- MnAu₂Al (P6₃/mmc, hexagonal): r2SCAN lattice constant a 4.356 Å, lattice constant c 8.450 Å